a bilayer of HfSSe (S-Hf-Se from the bottom) on HfSSe (Se-Hf-S from the bottom) with its upper layer shifted 1/6 of the cell's long diagonal from AcB BaC stacking (sites lettered from the bottom, anions in capitals, AcB CbA is at 1/3) was studied in r2SCAN+rVV10 (remark: not checked against measurements), where its relative energy with respect to AcB CbA stacking equals 30.75 meV per unit cell and its interlayer gap Δz between the interfacial atomic planes equals 3.394 Å.